Relaxed structures from a DFT study of interstitial H near the interface of amorphous SiO2 on β-Ga2O3(010)

They can include metastable forms and reference structures, such as a clean host or a free molecule. Learned potentials proposed many of the starting structures, and made any amorphous part.

A periodic cell (Ga64HO176Si40, net moment 1 μB), relaxed in r2SCAN:
281
Lattice="12.2476 0 0 -2.7362 11.2917 0 0 0 24.9266" pbc="T T T"
O 1.224 3.158 0.091
O 8.734 5.126 0.322
O 9.948 2.72 0.43
Ga 9.801 6.705 0.495
Ga 0.152 4.509 0.644
Ga 6.743 5.258 0.554
O 7.886 10.562 0.55
Ga 4.107 0.929 0.687
O 6.136 1.316 0.811
O 5.407 4.144 0.775
O 8.449 8.078 0.778
O 3.902 9.642 0.75
O 4.781 7.138 0.854
O 2.183 0.671 0.999
Ga 2.82 6.304 0.956
O 0.566 8.828 1.011
Ga 5.505 10.337 1.002
Ga -2.235 11.262 1.002
O 0.928 6.065 1.063
O -1.552 6.833 2.091
Ga 4.467 3.873 2.245
O -0.771 4.082 2.229
Ga 0.42 7.449 2.236
Ga 2.842 9.484 2.196
O -2.209 9.822 2.21
O -0.02 1.229 2.31
O 3.791 2.147 2.318
O 6.997 5.956 2.329
O 1.784 10.959 2.349
Ga 7.082 1.548 2.402
O 7.841 3.228 2.386
Ga 9.73 3.374 2.429
O 3.159 5.143 2.432
Ga 5.702 7.264 2.448
O 6.369 9.01 2.353
O 8.363 0.21 2.479
Ga 1.891 1.785 2.453
O 2.441 7.657 2.452
Ga 8.307 9.112 2.503
Ga 9.847 6.567 3.729
Ga -1.06 9.948 3.707
Ga 11.243 0.907 3.801
O 1.539 2.982 3.842
Ga 0.277 4.314 3.76
Ga 7.235 4.592 3.758
O 9.236 4.811 3.787
O 0.061 8.516 3.799
O 3.959 9.644 3.8
O 2.284 0.421 3.885
Ga 4.309 0.675 3.879
O 6.115 1.317 3.926
O 9.983 2.231 3.873
O 5.419 4.006 3.859
O 0.865 6.051 3.901
Ga 2.88 6.336 3.909
O 4.744 6.947 3.946
O 8.583 7.902 3.874
Ga 5.782 10.24 3.927
O 7.838 10.459 3.897
Ga 1.795 1.723 5.34
O -0.702 4.032 5.303
O -1.465 6.736 5.314
Ga 2.988 9.381 5.329
O -2.042 9.718 5.3
O -0.033 1.104 5.359
Ga 7.132 1.454 5.439
O 3.777 1.986 5.374
O 7.743 3.199 5.372
Ga 9.71 3.446 5.366
Ga 4.4 3.763 5.387
O 3.157 5.118 5.411
O 7.024 5.713 5.363
Ga 0.379 7.344 5.351
O 2.367 7.622 5.41
O 6.347 8.851 5.384
Ga 8.361 9.115 5.39
O 1.738 10.731 5.391
O 8.338 0.074 5.451
Ga 5.783 7.059 5.454
O 9.954 2.185 6.827
O 1.562 2.886 6.835
Ga 0.326 4.237 6.806
O 9.226 4.718 6.844
Ga 9.776 6.496 6.84
O 8.571 7.882 6.844
Ga -1.049 9.868 6.847
O 2.296 0.355 6.896
Ga 4.269 0.606 6.907
Ga 11.2 0.857 6.866
O 6.083 1.189 6.93
Ga 7.218 4.485 6.86
O 0.897 5.991 6.907
Ga 2.916 6.264 6.934
O 0.128 8.471 6.915
O 3.958 9.553 6.903
Ga 5.809 10.117 6.9
O 7.842 10.394 6.896
O 5.37 3.912 6.963
O 4.78 6.849 6.976
Ga 1.785 1.676 8.285
O 7.731 3.071 8.346
Ga 9.738 3.321 8.321
O -0.674 3.931 8.315
Ga 8.339 9.061 8.346
O 8.316 0.026 8.42
O -0.015 0.982 8.393
O 7.095 5.659 8.403
O -1.495 6.621 8.408
Ga 0.351 7.227 8.429
O 2.343 7.572 8.427
O 6.331 8.803 8.407
Ga 2.944 9.336 8.431
O -2.058 9.617 8.383
Ga 7.054 1.352 8.475
O 3.761 1.968 8.472
O 3.138 5.066 8.453
Ga 5.826 6.99 8.507
O 1.716 10.708 8.477
Ga 4.436 3.764 8.588
O 10.074 2.071 9.836
O 1.458 2.749 9.817
Ga 0.284 4.153 9.841
O 9.32 4.542 9.77
O 8.518 7.775 9.77
Ga 11.259 0.725 9.938
Ga 7.351 4.339 9.88
O 0.884 5.875 9.946
Ga 2.886 6.283 9.945
Ga 9.718 6.364 9.909
Ga -1.08 9.679 9.935
Ga 5.79 10.111 9.852
O 7.818 10.332 9.894
O 2.268 0.16 9.976
Ga 4.202 0.658 9.956
O 6.022 1.175 10.003
O 4.78 6.879 9.998
O -0.062 8.201 10.04
O 3.932 9.592 9.964
O 5.499 4.091 10.083
Ga 1.767 1.601 11.255
O 7.847 3.088 11.257
Ga 9.724 3.178 11.299
O 3.467 5.061 11.349
O 2.385 7.521 11.332
Ga 8.119 8.737 11.3
O 3.613 1.821 11.413
O -0.639 3.78 11.43
Ga 5.291 5.739 11.361
O 7.217 5.7 11.404
O 9.915 9.543 11.396
O 8.166 0.099 11.487
Ga 6.99 1.528 11.546
O 6.288 9.118 11.503
O 0.06 0.795 11.601
Ga 0.591 7.112 11.647
Ga 3.06 9.179 11.559
O 9.838 6.121 11.725
O 1.607 10.348 11.81
Ga 3.462 3.481 12.126
O 1.66 3.12 12.546
Si 8.394 6.224 12.49
Si -2.251 10.737 12.488
Si 5.547 10.143 12.568
Si 0.312 4.085 12.776
O 0.602 5.638 12.79
O 8.13 7.761 12.842
O -0.023 8.443 12.76
O 9.817 2.277 12.89
O -0.709 11.025 12.888
O 5.913 1.495 12.978
O 4.134 9.541 12.977
Si 0.544 9.91 12.977
O 5.064 6.257 13.131
O 4.606 3.723 13.697
O 9.033 10.415 13.702
O 8.446 5.289 13.81
O 6.418 10.606 13.829
O -0.37 3.412 14.079
Si 5.726 2.502 14.171
Si 10.529 2.526 14.295
Si 4.54 5.351 14.307
O 1.069 9.986 14.526
O 7.079 3.216 14.598
Si 7.779 10.841 14.647
O 2.999 5.479 14.843
O 10.775 1.091 15.039
Si 8.279 4.218 14.996
O 9.607 3.387 15.303
O 5.038 1.775 15.422
O 5.522 5.4 15.564
O 1.312 7.481 15.601
Si 1.301 9.097 15.836
O 7.706 9.869 15.928
Si 2.334 6.298 16.08
O 7.919 4.918 16.408
O 7.075 7.351 16.425
O 2.691 9.528 16.535
O 5.212 9.191 16.606
Si 6.622 5.833 16.657
O 3.591 7.064 16.778
Si 6.78 8.879 16.792
Si 4.633 1.956 16.955
O 0.187 9.435 17.002
O 3.144 1.339 17.104
O 1.581 5.295 17.148
Si 3.842 8.614 17.197
O 4.635 3.52 17.39
O 5.622 1.166 17.962
O 0.802 1.87 18.201
O 6.056 5.567 18.157
O 8.627 11.113 18.286
O 10.543 2.349 18.351
O 7.058 9.037 18.371
Si 2.293 1.357 18.47
O 7.97 2.107 18.524
Si 0.129 9.739 18.571
Si 5.194 4.316 18.705
Si 1.072 5.531 18.688
H -0.788 7.621 18.658
Si 11.681 1.318 18.821
O -0.567 5.653 18.812
O 3.755 8.615 18.822
O 1.585 7.034 18.982
O -1.007 8.504 19.042
O -0.563 11.105 18.994
Si 6.521 1.766 19.176
Si 9.255 2.776 19.225
Si 7.829 10.096 19.271
O 9.356 4.385 19.372
O 3.009 2.316 19.532
O 1.415 9.505 19.483
O 5.99 3.24 19.615
O 3.983 4.81 19.645
Si 2.431 8.227 19.671
O 1.51 4.45 19.813
Si 10.498 5.369 19.926
O 9.713 6.779 20.098
O 8.919 9.292 20.144
Si 2.917 3.755 20.298
Si 10.104 8.296 20.338
O 6.893 10.89 20.31
O 6.485 0.735 20.399
O 11.663 1.193 20.453
O 9.301 2.178 20.725
Si 10.19 0.894 21.165
O 2.691 7.791 21.175
O -1.049 4.998 21.33
O -1.36 8.631 21.669
Si 5.753 0.394 21.822
O 4.258 0.995 21.786
O 3.212 3.445 21.845
O 3.18 10.104 22.068
Si 2.906 8.597 22.581
O 10.124 0.63 22.701
O -0.184 2.968 22.747
Si 3.45 2.046 22.76
Si 11.098 4.258 22.772
O 1.926 1.486 22.924
O 9.531 3.831 22.927
O 6.573 1.152 22.967
O 4.201 7.871 23.249
Si -1.837 8.729 23.226
O 8.855 9.287 23.322
O 1.553 8.458 23.452
Si 0.784 2.177 23.803
O 10.38 7.269 23.836
O 6.476 6.404 24.031
O -0.826 9.728 23.96
O 4.086 2.24 24.193
O -0.897 5.008 24.172
O 7.538 3.07 24.34
Si 5.371 7.54 24.301
O -0.129 0.968 24.448
Si 7.061 1.517 24.42
Si 9.003 3.715 24.438
O 6.284 8.967 24.379
O 1.545 10.83 24.429
Ga 10.229 0.963 24.468
Si 0.744 9.469 24.492
Si 7.893 9.156 24.604
O 8.386 0.573 24.757

A periodic cell (Ga64HO176Si40, charge -1), relaxed in r2SCAN:
281
Lattice="12.2476 0 0 -2.7362 11.2917 0 0 0 24.9266" pbc="T T T"
O 1.233 3.063 0.157
O 8.823 5.143 0.396
O 9.966 2.72 0.463
Ga 9.817 6.759 0.48
O 7.617 10.498 0.528
Ga 0.243 4.52 0.591
Ga 6.758 5.049 0.563
Ga 4.112 0.904 0.706
O 6.116 1.379 0.839
O 5.231 4.194 0.798
O 4.625 7.034 0.809
O 8.43 8.076 0.777
O 3.996 9.624 0.793
O 1.142 6.086 0.889
O 2.216 0.645 1.047
O 0.545 8.759 0.951
Ga 5.583 10.391 0.974
Ga -2.164 11.211 1.039
Ga 2.903 6.404 1.217
O -1.485 6.832 2.067
O -0.712 4.139 2.185
Ga 0.426 7.454 2.218
Ga 2.908 9.551 2.218
O -2.232 9.781 2.206
O -0.01 1.19 2.325
Ga 4.452 3.834 2.331
O 6.949 5.888 2.301
Ga 7.099 1.548 2.42
O 3.775 2.127 2.385
O 7.834 3.243 2.389
Ga 9.755 3.421 2.401
Ga 5.682 7.203 2.416
O 6.337 8.937 2.364
O 1.786 10.959 2.373
O 8.368 0.205 2.498
Ga 1.874 1.785 2.474
O 3.152 5.138 2.526
O 2.446 7.719 2.502
Ga 8.264 9.08 2.489
Ga 9.881 6.581 3.708
Ga -1.078 9.948 3.721
Ga 11.222 0.902 3.799
O 10.008 2.272 3.841
Ga 0.28 4.321 3.756
Ga 7.238 4.58 3.789
O 9.253 4.833 3.752
O 0.863 6.076 3.843
O 0.054 8.525 3.788
O 3.954 9.655 3.834
O 2.267 0.415 3.905
Ga 4.295 0.692 3.902
O 6.113 1.321 3.933
O 1.53 2.986 3.858
O 5.41 4.005 3.914
O 4.731 6.938 3.94
O 8.593 7.888 3.861
Ga 5.775 10.222 3.937
O 7.82 10.445 3.87
Ga 2.873 6.344 4.015
O -0.701 4.061 5.295
O -1.464 6.75 5.306
O -2.06 9.718 5.3
O 8.336 0.085 5.448
O -0.06 1.106 5.356
Ga 1.776 1.717 5.369
O 3.758 1.996 5.391
O 7.744 3.214 5.351
Ga 9.713 3.462 5.363
Ga 4.386 3.761 5.444
O 7.015 5.722 5.364
Ga 0.365 7.368 5.359
O 2.35 7.641 5.414
O 6.336 8.855 5.375
Ga 8.346 9.117 5.385
Ga 2.964 9.409 5.356
O 1.722 10.756 5.416
Ga 7.128 1.465 5.451
O 3.137 5.119 5.462
Ga 5.774 7.067 5.46
O 9.943 2.215 6.82
O 1.538 2.887 6.849
Ga 0.318 4.249 6.816
O 9.213 4.742 6.819
Ga 9.76 6.517 6.831
O 8.553 7.899 6.835
O 2.274 0.367 6.897
Ga 11.178 0.875 6.87
O 6.073 1.211 6.933
Ga 7.206 4.505 6.886
O 0.886 6.01 6.887
O 0.118 8.494 6.908
O 3.943 9.571 6.912
Ga -1.068 9.883 6.856
Ga 5.792 10.14 6.914
O 7.821 10.41 6.876
Ga 4.252 0.631 6.956
O 5.361 3.93 6.999
Ga 2.906 6.274 6.991
O 4.767 6.865 6.98
Ga 1.775 1.676 8.323
O 7.716 3.108 8.331
Ga 9.717 3.353 8.33
O -0.7 3.97 8.31
Ga 8.31 9.091 8.344
O 8.293 0.066 8.411
O -0.041 1.004 8.387
O 7.084 5.703 8.401
O -1.515 6.654 8.389
Ga 0.336 7.245 8.437
O 2.333 7.592 8.421
O 6.302 8.831 8.397
Ga 2.927 9.357 8.445
O -2.085 9.639 8.377
Ga 7.029 1.393 8.491
O 3.746 1.978 8.478
O 3.127 5.078 8.476
Ga 5.797 7.016 8.534
O 1.697 10.725 8.5
Ga 4.418 3.766 8.639
O 10.047 2.114 9.828
O 1.411 2.78 9.815
Ga 0.253 4.192 9.848
O 9.296 4.594 9.756
O 8.487 7.817 9.762
O 2.223 0.208 9.95
Ga 11.229 0.766 9.933
Ga 7.334 4.403 9.904
O 0.869 5.91 9.912
Ga 9.699 6.413 9.897
Ga -1.113 9.718 9.942
Ga 5.772 10.166 9.859
O 7.783 10.375 9.861
O 5.999 1.208 10.011
Ga 2.86 6.294 9.985
O 4.758 6.899 10.026
O -0.098 8.235 10.015
O 3.924 9.622 9.961
Ga 4.186 0.63 10.052
O 5.497 4.128 10.096
O 7.841 3.127 11.235
Ga 1.728 1.656 11.277
Ga 9.707 3.204 11.316
O 3.44 5.069 11.341
O 2.344 7.588 11.317
Ga 8.091 8.776 11.301
O 3.566 1.893 11.402
O -0.684 3.829 11.426
O 7.195 5.748 11.427
Ga 5.254 5.78 11.436
O 9.862 9.615 11.379
O 8.157 0.159 11.474
O 6.266 9.174 11.499
O -0.004 0.86 11.581
Ga 6.968 1.585 11.558
Ga 3.044 9.233 11.561
O 9.826 6.207 11.703
Ga 0.552 7.202 11.673
O 1.585 10.457 11.702
Ga 3.417 3.525 12.212
O 1.598 3.177 12.548
Si 8.392 6.282 12.498
Si -2.296 10.81 12.474
O -0.092 8.608 12.65
Si 5.536 10.209 12.57
O 0.538 5.706 12.741
Si 0.26 4.154 12.785
O 8.108 7.817 12.842
O -0.745 11.162 12.793
O 9.783 2.317 12.906
Si 0.52 10.05 12.921
O 5.863 1.583 12.954
O 4.108 9.631 12.961
O 4.983 6.278 13.183
O 4.534 3.754 13.729
O 9.032 10.48 13.711
O 8.511 5.354 13.805
O 6.426 10.662 13.811
O -0.435 3.495 14.078
Si 5.713 2.586 14.169
Si 10.483 2.585 14.321
Si 4.402 5.42 14.399
O 1.046 10.136 14.432
O 7.087 3.315 14.494
Si 7.771 10.891 14.669
O 2.886 5.499 14.901
O 10.759 1.147 15.042
Si 8.254 4.306 15.003
O 1.385 7.583 15.14
O 9.555 3.43 15.33
O 5.15 1.798 15.433
O 5.498 5.304 15.558
Si 1.264 9.112 15.699
O 7.697 9.916 15.934
Si 2.267 6.539 16.162
O 3.814 7.222 16.347
O 7.88 5.036 16.386
O 6.868 7.425 16.352
O 2.639 9.632 16.394
Si 6.525 5.888 16.646
O 5.172 9.455 16.592
Si 6.687 8.965 16.776
O 0.086 9.371 16.807
O 3.208 1.326 17.04
Si 4.701 1.925 16.961
Si 3.803 8.698 17.018
O 1.714 5.245 17.146
H 1.769 7.473 17.311
O 4.709 3.476 17.422
O 5.689 1.124 17.965
O 6.024 5.586 18.165
O 0.91 1.716 18.283
O 6.988 9.029 18.347
Si 2.425 1.208 18.446
O 10.641 2.078 18.412
Si -0.03 9.487 18.419
O 8.82 10.874 18.457
O 8.08 1.921 18.564
O 3.712 8.487 18.634
Si 5.265 4.272 18.728
Si 1.179 5.313 18.683
O -0.451 5.348 18.761
Si 11.825 1.112 18.923
O -1.23 8.527 18.916
O -0.406 10.976 18.904
Si 6.597 1.704 19.175
Si 9.368 2.607 19.248
O 9.467 4.21 19.339
O 1.296 9.169 19.267
Si 7.863 9.899 19.347
O 1.791 6.59 19.437
O 3.217 2.101 19.535
Si 2.43 8.055 19.534
O 6.164 3.22 19.578
O 1.576 4.083 19.699
O 4.069 4.651 19.736
Si 10.629 5.211 19.862
O 9.86 6.585 20.156
Si 10.141 8.158 20.205
O 8.722 8.892 20.244
Si 2.991 3.543 20.261
O 6.492 0.706 20.438
O 6.954 10.78 20.355
O 11.762 1.047 20.565
O 9.397 2.072 20.782
O 2.879 8.069 21.077
Si 10.261 0.768 21.201
O -0.94 4.781 21.292
O -1.399 8.597 21.597
O 3.199 3.274 21.848
Si 5.831 0.41 21.89
O 4.276 0.837 21.889
O 3.423 10.198 22.372
Si 2.982 8.651 22.547
O 10.129 0.496 22.745
Si 3.444 1.925 22.787
Si 11.143 4.166 22.751
O -0.231 2.81 22.861
O 1.926 1.353 23.016
O 6.562 1.391 22.955
O 9.551 3.807 22.963
Si -1.834 8.707 23.135
O 4.13 7.702 23.259
O 1.607 8.472 23.396
O 8.869 9.299 23.36
O 10.378 7.259 23.809
Si 0.788 2.06 23.874
O -0.803 9.689 23.896
O -0.805 4.981 24.12
O 6.429 6.233 24.092
O 4.067 2.194 24.226
Si 5.343 7.395 24.244
O 6.261 8.784 24.285
Si 7.022 1.636 24.439
Si 0.753 9.43 24.439
O -0.146 0.851 24.533
Ga 10.207 0.952 24.461
O 7.522 3.218 24.472
Si 9.062 3.755 24.476
O 1.568 10.782 24.498
Si 7.835 9.103 24.559
O 8.335 0.685 24.762

A periodic cell (Ga64HO176Si40, charge -1), relaxed in r2SCAN:
281
Lattice="12.2476 0 0 -2.7362 11.2917 0 0 0 24.9266" pbc="T T T"
O 1.215 3.081 0.194
O 8.755 5.138 0.377
Ga 9.82 6.743 0.39
O 9.941 2.737 0.466
Ga 6.743 5.112 0.546
Ga 0.208 4.534 0.601
O 7.637 10.511 0.569
Ga 4.098 0.889 0.657
O 6.091 1.353 0.832
O 5.25 4.204 0.782
O 4.597 7.045 0.814
O 8.41 8.064 0.775
O 3.967 9.628 0.795
O 1.126 6.092 0.89
O 0.522 8.782 0.943
O 2.208 0.642 1.011
Ga 5.571 10.367 0.985
Ga -2.164 11.183 0.979
Ga 2.884 6.403 1.219
O -1.502 6.814 2.012
O -0.727 4.131 2.196
Ga 0.398 7.46 2.183
Ga 2.886 9.539 2.217
O -2.229 9.777 2.19
O -0.011 1.165 2.294
Ga 4.454 3.823 2.301
O 6.931 5.899 2.306
Ga 7.083 1.528 2.407
Ga 1.859 1.784 2.431
O 3.765 2.122 2.364
O 7.822 3.221 2.392
Ga 9.742 3.401 2.39
Ga 5.659 7.206 2.419
O 6.326 8.932 2.375
O 1.765 10.946 2.354
O 8.354 0.191 2.511
O 3.153 5.128 2.514
O 2.422 7.711 2.507
Ga 8.269 9.069 2.47
O 9.245 4.817 3.741
Ga 9.881 6.564 3.666
Ga -1.081 9.94 3.697
Ga 11.231 0.882 3.775
O 10.015 2.253 3.832
O 1.525 2.968 3.841
Ga 0.275 4.303 3.755
Ga 7.234 4.57 3.763
O 8.602 7.878 3.847
O 0.036 8.503 3.772
O 3.949 9.638 3.832
O 2.266 0.406 3.886
Ga 4.284 0.681 3.877
O 6.103 1.303 3.93
O 5.408 3.99 3.894
O 0.865 6.052 3.853
O 4.717 6.927 3.944
Ga 5.775 10.206 3.935
O 7.825 10.428 3.871
Ga 2.861 6.324 4.009
O -0.052 1.088 5.342
Ga 1.78 1.702 5.34
O -0.7 4.037 5.297
O -1.465 6.723 5.278
Ga 0.36 7.348 5.335
O -2.05 9.705 5.292
Ga 7.128 1.439 5.44
O 3.762 1.976 5.385
O 7.75 3.187 5.353
Ga 9.717 3.434 5.351
Ga 4.393 3.742 5.423
O 7.019 5.699 5.354
Ga 5.778 7.045 5.447
O 2.349 7.62 5.419
O 6.345 8.832 5.378
Ga 8.358 9.096 5.371
Ga 2.969 9.387 5.354
O 1.723 10.732 5.401
O 8.338 0.062 5.454
O 3.14 5.096 5.457
O 9.959 2.183 6.815
O 1.55 2.866 6.834
Ga 0.328 4.228 6.806
O 9.227 4.712 6.817
Ga 9.775 6.489 6.811
O 8.574 7.877 6.828
Ga -1.058 9.862 6.843
O 2.288 0.345 6.896
Ga 4.263 0.602 6.93
Ga 11.197 0.846 6.861
O 6.082 1.183 6.935
Ga 7.222 4.476 6.864
O 0.894 5.985 6.894
O 0.12 8.465 6.898
O 3.954 9.545 6.913
Ga 5.807 10.112 6.911
O 7.838 10.384 6.88
O 5.373 3.905 6.981
Ga 2.912 6.255 6.979
O 4.778 6.839 6.972
Ga 1.787 1.661 8.3
O 7.734 3.069 8.331
Ga 9.741 3.314 8.319
O -0.676 3.934 8.31
Ga 8.336 9.062 8.339
O 8.31 0.028 8.422
O -0.018 0.975 8.384
O 7.104 5.664 8.39
O -1.5 6.62 8.379
Ga 0.347 7.22 8.423
O 2.345 7.567 8.423
O 6.327 8.803 8.399
Ga 2.948 9.332 8.45
O -2.06 9.615 8.378
Ga 7.046 1.353 8.488
O 3.763 1.957 8.477
O 3.138 5.053 8.472
Ga 5.827 6.988 8.508
O 1.718 10.702 8.493
Ga 4.436 3.748 8.615
O 10.083 2.075 9.829
O 1.444 2.745 9.814
Ga 0.282 4.157 9.84
O 9.323 4.547 9.752
O 8.516 7.783 9.759
Ga 11.267 0.728 9.941
Ga 7.363 4.346 9.883
O 0.886 5.879 9.926
Ga 9.717 6.371 9.886
Ga -1.081 9.688 9.937
Ga 5.796 10.125 9.867
O 7.816 10.34 9.873
O 2.265 0.171 9.969
Ga 4.205 0.633 10.009
O 6.022 1.174 10.019
Ga 2.887 6.272 9.973
O 4.784 6.871 9.998
O -0.069 8.203 10.017
O 3.942 9.59 9.972
O 5.517 4.094 10.081
O 7.86 3.079 11.236
Ga 1.767 1.62 11.272
Ga 9.732 3.171 11.305
O 3.48 5.049 11.345
O 2.379 7.541 11.321
Ga 8.129 8.738 11.303
O 3.608 1.852 11.415
O -0.642 3.794 11.424
Ga 5.304 5.739 11.374
O 7.238 5.7 11.394
O 9.91 9.563 11.384
O 8.172 0.107 11.498
O 6.303 9.133 11.505
O 0.058 0.806 11.596
Ga 6.99 1.535 11.573
Ga 0.581 7.142 11.646
Ga 3.071 9.192 11.577
O 9.859 6.146 11.695
O 1.616 10.378 11.789
Ga 3.465 3.497 12.193
O 1.652 3.141 12.547
Si 8.422 6.224 12.483
Si -2.247 10.748 12.492
Si 5.571 10.153 12.589
O -0.039 8.494 12.712
Si 0.305 4.111 12.775
O 0.6 5.662 12.762
O 8.143 7.758 12.834
O 9.828 2.279 12.889
O -0.701 11.062 12.858
O 5.902 1.529 12.991
O 4.151 9.553 12.98
Si 0.555 9.944 12.986
O 5.083 6.277 13.122
O 4.624 3.76 13.716
O 9.05 10.409 13.702
O 8.508 5.281 13.785
O 6.457 10.611 13.832
O -0.381 3.449 14.071
Si 5.738 2.535 14.199
Si 10.536 2.537 14.301
Si 4.564 5.406 14.338
O 1.077 9.998 14.513
O 7.101 3.256 14.566
Si 7.813 10.845 14.678
O 3.013 5.516 14.819
O 10.821 1.105 15.017
Si 8.301 4.243 15.004
O 9.608 3.379 15.308
O 5.066 1.824 15.454
O 5.577 5.475 15.564
O 1.323 7.521 15.595
Si 1.296 9.141 15.88
O 7.753 9.919 15.974
Si 2.34 6.336 16.078
O 7.948 4.959 16.393
O 7.144 7.408 16.489
O 5.253 9.189 16.47
O 2.743 9.554 16.468
Si 6.673 5.896 16.688
O 3.633 7.089 16.71
Si 6.805 8.937 16.846
Si 4.636 2.019 16.99
O 0.226 9.539 17.016
O 3.12 1.487 17.091
O 1.626 5.301 17.125
Si 3.897 8.642 17.124
O 4.713 3.585 17.415
O 5.611 1.198 17.984
O 6.122 5.606 18.182
O 0.825 1.847 18.353
O 10.555 2.149 18.397
O 6.875 9.185 18.415
Si 2.35 1.379 18.513
O 8.002 2.06 18.522
H 9.32 8.246 18.545
O 8.773 10.959 18.541
Si 5.279 4.35 18.748
Si 1.106 5.554 18.676
O 3.86 8.61 18.746
Si 0.119 9.683 18.651
O -0.498 5.504 18.797
O 1.702 7.027 18.935
Si 11.735 1.208 18.965
O -0.392 11.165 19.032
Si 6.554 1.765 19.18
Si 9.298 2.732 19.224
O -0.827 8.569 19.219
O 9.446 4.329 19.296
O 1.575 9.577 19.376
O 3.112 2.367 19.537
Si 7.789 9.999 19.452
O 6.079 3.255 19.633
Si 2.497 8.269 19.573
O 4.107 4.837 19.737
O 1.619 4.502 19.817
Si 10.56 5.351 19.902
Si 9.942 8.281 19.949
Si 2.989 3.79 20.308
O 9.786 6.674 20.268
O 6.816 10.967 20.333
O 6.481 0.74 20.417
O 8.581 9.114 20.507
O 11.647 1.216 20.603
O 9.272 2.225 20.766
O 2.774 7.867 21.101
Si 10.135 0.921 21.204
O -0.972 4.833 21.296
O -1.547 8.698 21.498
Si 5.763 0.408 21.834
O 4.25 0.967 21.823
O 3.215 3.437 21.878
O 3.243 10.139 22.189
Si 2.885 8.603 22.526
O 10.016 0.67 22.751
Si 3.437 2.034 22.763
Si 11.105 4.259 22.768
O -0.24 2.923 22.905
O 6.548 1.246 22.973
O 1.916 1.47 22.979
O 9.526 3.865 22.969
Si -1.935 8.734 23.011
O 4.092 7.758 23.267
O 1.53 8.431 23.393
O 8.8 9.375 23.374
O 10.237 7.271 23.693
Si 0.769 2.116 23.872
O -0.891 9.653 23.893
O 6.39 6.291 24.078
O 4.073 2.22 24.209
O -0.866 5.059 24.17
Si 5.303 7.447 24.253
O 6.219 8.836 24.347
Si 7.014 1.583 24.433
O 7.498 3.16 24.423
Si 0.669 9.422 24.405
O 1.504 10.773 24.43
O -0.15 0.878 24.499
Ga 10.201 0.959 24.485
Si 9.011 3.744 24.464
Si 7.818 9.117 24.579
O 8.332 0.663 24.808
